Computed values

[r2SCAN+rVV10] Gd-doped wurtzite Al0.75Sc0.25N with Gd on 2.08% of cation sites, stress-free, one quasi-random Al35Sc12GdN48 cell (remark: this method missed its lab check): electronic dielectric constant in the basal plane = 4.88, out-of-plane optical dielectric constant (parallel to c) = 5.07
[transition-state theory on optB88-vdW//r2SCAN+rVV10] bare W(110) slab, reaction Hf(NMe2)4 → Hf(NMe2)3* + NMe2* (Hf(NMe2)4 = tetrakis(dimethylamido)hafnium) at a full inhibitor layer of 1,3-diisopropylimidazol-2-ylidene (bound by IiPr → C9H15N2* + ½ H2; 1.3 per nm²), 1.48 nm² cell, gas at 10 Pa (remark: not checked against measurements; from a constrained structure, not a true saddle; the top may be a constrained point on the way into the layer; with estimated vibrations): log10 of the rate constant from the adsorbed state in s⁻¹ at 250 °C = -1.7
[r2SCAN-D4//ωB97X-D3(BJ)] the gas-phase dissociative ionization e⁻ + BF3(py) → BF2(py)⁺ + F + 2 e⁻, py: pyridine (remark: not checked against measurements): E_th (thermochemical, 0 K) = 11.73 eV
[DD-PBE0] interstitial H in non-crystalline In-Zn oxide of metal ratio In:Zn = 2:1, 168-atom sample no. 6, Fermi level at the conduction band minimum, against ½H2 (remark: a learned potential made the glass; the activation energy is too high, to judge by measurements): sum of the lowest formation energy and the long-range migration barrier, charge +1 = 0.10 eV
[TASK on r2SCAN geometries] Ge (Fd-3m) with In on 3.12% of the Ge sites (1.4×10²¹ cm⁻³), periodic array of neutral dopants, at the undoped r2SCAN lattice, no spin-orbit coupling, conduction band edge taken at L (remark: not checked against measurements): no. of itinerant holes per dopant atom = 1
[B2GP-PLYP-D3(BJ)//ωB97X-D3(BJ)] ionizing electron–Sn(NCO)4 collision producing Sn(NCO)3 + NCO⁺ + 2e in the gas phase (remark: not checked against measurements): E_th (thermochemical, 0 K) = 15.39 eV
[r2SCAN+rVV10] amorphous SiO2 with 1.4 × 10¹⁴ free OH groups/cm², etch step (*O)3Si(OH) + HF(g) + H2O(g) → (*O)3SiF + H2O(g) + H2O(g) (HF replacing OH, with H2O as the proton's relay), at the Si that starts bonded to O at 1.62, O at 1.64, O at 1.64 and O at 1.66 Å, whose 1.62 Å bond breaks, 1.45 nm² cell (remark: one patch of a glass that a learned potential made; one site of one small amorphous model; other bonds change too; the surface is metastable, as it has a lower form): ΔE_ZPE of the transition state vs. separated reactants = 0.18 eV, change in zero-point energy from isolated reactants to isolated products = 0.03 eV
[transition-state theory on optB88-vdW//r2SCAN+rVV10] amorphous WO3, OH coverage 4.1 nm⁻² (native WOx model), reaction MoCl5 → MoCl4* + Cl* at a full inhibitor layer of (dimethylamino)trimethylsilane (bound by SiMe3(NMe2) + H* → SiC3H9* + C2H7N; 2.7 per nm²), less one molecule per cell,, 1.46 nm² cell, gas at 10 Pa (remark: not checked against measurements; from a constrained structure, not a true saddle; one patch of a glass that a learned potential made; with estimated vibrations): Arrhenius E_a of the reaction from the adsorbed state at 400 °C = 0.36 eV, log10 of the rate constant from the adsorbed state in s⁻¹ at 400 °C = 10.5, log10 of the back-reaction rate constant in s⁻¹ at 400 °C = 10.2, log10 of the forward turnover frequency in s⁻¹ at 400 °C, neglecting the reverse reaction = 3.8
[HSE06 on r2SCAN geometries] amorphous indium gallium zinc oxide with an atomic ratio of In:Ga:Zn = 1:1:4, O atom (bonded to 1 Ga and 3 Zn; 3.12 Å from the defect) at an O vacancy (charge 0; the missing O was bonded to 4 Zn; nearest metals Zn at 1.7 Å, Zn at 1.8 Å, Zn at 2.0 Å, Zn at 2.1 Å and Zn at 2.8 Å) (remark: such values missed their lab check; a learned potential made the glass): ¹⁷O QCC (C_Q) = 2.21 MHz
[rev-vdW-DF2] the reaction SiH2N(CH3)2* → SiHN(CH3)2* + H* on Mo(111): r(Si···H) of the scissile bond in the transition structure = 1.88 angstrom, magnitude of the TS imaginary frequency with the slab atoms held fixed = 554 1/cm, total net Bader charge of the adsorbed species in the TS geometry = -0.75 e, change in forward activation energy on including zero-point energy = -0.06 eV
[r2SCAN] 3C-SiC, Na_Si defect: Bader charge of the Na atom in charge state 0 = 0.77 e, Bader charge of the Na atom in charge state -1 = 0.78 e, Bader charge of the Na atom in charge state -2 = 0.77 e
[r2SCAN] low-density non-crystalline InGaZnO4 (mass density 4.75 g/cm³), H atom (neighbours In at 1.86 Å (which has 4 O), Zn at 1.87 Å (3 O), In at 2.27 Å (6 O); nearest O at 2.41 and 2.47 Å) at interstitial H (charge -1; as H on metal; nearest metals In at 1.9 Å, Zn at 1.9 Å, In at 2.3 Å, Ga at 3.1 Å and In at 3.3 Å) (remark: such values missed their lab check, which had only other elements; a learned potential made the glass; usually not the lowest form at this charge; includes a lasting rearrangement of the glass): ²H quadrupole coupling constant C_Q = 0.033 MHz, asymmetry parameter η of the electric field gradient tensor = 0.67
[r2SCAN + spin-orbit coupling + Boltzmann transport with a constant relaxation time] Ni2TaAl [Fm-3m], r2SCAN structure (remark: the same calculation in r2SCAN missed its lab check on Hall coefficients for a constant mean free path; the lattice has imaginary phonons at 295 K in one or more functionals): ordinary Hall coefficient for ω_cτ ≪ 1 at 295 K (R_H < 0 for electrons) = 1.31 ×10⁻¹⁰ m³/C
[CCSD(T)//PBE0-D3(BJ)] the gas-phase reaction YCl2 → YCl + Cl (remark: not checked against measurements): bond dissociation enthalpy, ΔH_298 = 461.0 kJ mol⁻¹
[r2SCAN] Al2Cu [I4/mcm, tetragonal], I bound to the Al vacancy, I next to 4 Cu and 11 Al (remark: rough, from a coarse k-mesh): relaxation volume ΔV_rel = 16.6 Å3
[ωB97X-D3(BJ)] reaction Sn(CH3)4(g) + SiH4(g) → Sn(SiH3)(CH3)3(g) + CH4(g): length of the reacting Sn–C bond in the first reactant = 2.14 angstrom, Sn-C Mayer BO (reacting bond, reactant 1) = 1.02, Hirshfeld charge q_Sn in reactant 1 = 0.52 e, H–Si bond length (reacting bond, second reactant) = 1.48 angstrom, Mayer bond order of the second reactant's reacting hydrogen–silicon bond = 0.96
[r2SCAN-D4//ωB97X-D3(BJ)] the gas-phase dissociative electron attachment e⁻ + WO(NH2) → WO⁻ + NH2 (remark: not checked against measurements): E_th (thermochemical, 0 K) = 3.09 eV
[HSE06] Te-substitutional Co in freestanding ML 2H-MoTe2 (remark: such values missed their lab check): (+1/0) level relative to the valence band maximum = 0.33 eV, (+1/0) level's depth below the conduction band minimum = 1.24 eV, (+1/0) transition level referenced to vacuum = -4.89 eV, (0/-1) level relative to the valence band maximum = 1.07 eV, (0/-1) level's depth below the conduction band minimum = 0.50 eV, (0/-1) transition level referenced to vacuum = -4.14 eV
[RPBE//r2SCAN+rVV10] β-Si3N4(0001) with 6.0 × 10¹⁴ OH/cm² and 6.0 × 10¹⁴ NH/cm², etch step (*N)2(*NH)SiF + HF(g) + H2O(g) → (*N)2SiF2···*NH2 + H2O(g) (HF adding across the Si-N back bond (to *NH), with H2O as the proton's relay), 1.50 nm² cell (remark: not checked against measurements; the surface is metastable, as it has a lower form): combined adsorption energy E_ads of both molecules in the pre-reaction complex (negative if favourable) = -0.60 eV, E(separated products) − E(separated reactants) = 0.82 eV, energy of the adsorbed products relative to the separated reactants = 0.90 eV, energy required to desorb the volatile reaction product = -0.08 eV
[HSE06 on r2SCAN geometries] Si3Ge:N (P-4m2, 12.5% of Ge sites, [N] = 1.5×10²¹ cm⁻³), ordered alloy, periodic array of neutral dopants, at the undoped r2SCAN lattice, site symmetry m, no spin-orbit coupling (remark: not checked against measurements; another form is close in energy, and other methods may prefer it; one dopant per cell can't show mixed charge states): number of free carriers each dopant contributes to the host bands = 0.00
[TASK] O vacancy near the amorphous HfO2/amorphous In2O3 interface, 0.0 Å into the amorphous HfO2 from interface 1, at a site bonded to 3 Hf + 1 In (remark: one site in one model; shallow levels aren't counted; a lower structure may be missing): thermodynamically stable charge state for all Fermi levels in the gap of amorphous In2O3 = 2 e
[r2SCAN+rVV10 on rescaled r2SCAN geometries] Hf [P6_3/mmc, hexagonal], O–vacancy complex, O next to 5 Hf, including the vacancy's formation, O taken from O2 gas (remark: not checked against measurements; a site further from the vacancy may bind it more): solution energy E_sol excluding zero-point energy = -3.55 eV, dissolution energy with r2SCAN zero-point correction = -3.52 eV
[r2SCAN] Al [Fm-3m, cubic], palladium on the aluminum sublattice at the γ_us configuration for (111) slip by 1/6[11-2]: shortest interatomic distance from Pd at the site adjacent to the fault plane (closest site) = 2.684 angstrom, nearest-neighbor distance of Pd far from the fault = 2.787 angstrom, relaxation volume at a bulk-like site far from the fault plane = -3.6 Å3
[r2SCAN] oxygen interstitial near the heterointerface of an amorphous Al2O3 film on amorphous InGaZn4O7, 0.3 Å into the amorphous Al2O3 from interface 2, bonded to 1 Al + 1 O at charge 0, bonded to 2 Al + 1 Ga at charge -2, Fermi level at the VBM of amorphous InGaZn4O7, against O2 molecules (remark: one site in one model; not checked against measurements): ΔE_f, charge state 0 = 0.52 eV
[vdW-DF2] NO on the Ru(0001) surface covered by one monolayer of H occupying fcc threefold hollows, coverage 0.99 per nm², intact (remark: not checked against measurements; a bond of the surface opens): adsorption energy (negative if bound) = -0.91 eV
[B3LYP-D4/C-PCM with 12 explicit outer waters] aqueous [Ni(CO3)(H2O)4], octahedral, triplet, ligand bound by 2 O; ligand, in any protonation state: carbonate: ⟨r(Ni–O_lig)⟩ = 2.102 angstrom, mean bond length ⟨Ni–O_w⟩ = 2.105 angstrom, number of solute–outer water hydrogen bonds with the solute as donor = 8, total number of HBs accepted from the outer solvating waters = 7
[r2SCAN+rVV10] amorphous TiO2 surface bearing 4.1 OH groups per nm², butanal adsorbed, 1.46 nm² cell (remark: not checked against measurements; one patch of a glass that a learned potential made): adsorption energy of the intact molecule, negative when bound = -1.23 eV
[r2SCAN] wurtzite GaN [P63mc], Sc on Ga's site: shortest Sc–N separation, defect charge 0 = 2.05 angstrom, off-center displacement of Sc (charge state 0) = 0.04 angstrom
[CCSD(T)//ωB97X-D3(BJ)] gaseous FeOCl, name: chlorooxoiron (remark: not checked against measurements; a ground state's spin is unsure): vertical ionisation energy (VIE) = 11.07 eV, EA_v = 2.37 eV, electron affinity (adiabatic) = 2.43 eV
[r2SCAN] a-Ga2O3, Ga atom (with a share of the trapped electrons; neighbours O at 1.86, 1.92 and 1.94 Å; nearest metal Ga at 2.41 Å; 2.48 Å from the defect) at interstitial H (charge -1; as a hydroxyl; nearest metals Ga at 2.5 Å, Ga at 2.6 Å, Ga at 2.6 Å, Ga at 2.7 Å and Ga at 3.0 Å) (remark: a learned potential made the glass; metals trap two of the electrons, and in HSE06 such forms are almost never as stable as charge +1): change in atomic-sphere s occupancy Δn_s (same atom, with the defect minus without) = 0.15
[r2SCAN+rVV10] amorphous hydrogenated silicon carbide (a-SiC:H) containing 42 at.% hydrogen (Si40C44H60 model), one He atom, at one cell's bottleneck, centred 1.22 Å from the nearest atom of the undisturbed glass, closest contact He to H 2.04 Å (remark: not checked against measurements; the glass is a bond-switching model): permeation activation energy E_P (maximum along the most favorable pathway through the glass, measured from the free gas) = 0.28 eV, diffusion barrier (highest point on the lowest-barrier path through the glass, relative to the lowest-energy site) = 0.31 eV, ZPVE contribution to the permeation energy barrier = 0.04 eV
[DD-RSH-CAM] Si2CN4 [Aea2, orthorhombic], F_N defect, on the 8b site with 1 C neighbours at a mean 1.21 Å (remark: a further charge may be stable): lower end of the stable charge-state range = 0.00 e